Calculated properties

Q: What does PBEsol give for cinnabar HgTe (-2.4% [0001] uniaxial strain)?
A: The median energy of optical transitions is 2.195 eV, the total energy per atom referenced to zero strain is 1.914 meV atom⁻¹ and the stress along the uniaxial loading direction (positive for tension) is -0.831 GPa.

Q: What does r2SCAN give for orthorhombic niobium sulfide (Nb2S5) (Pnma)?
A: The median energy of optical transitions is 3.170 eV.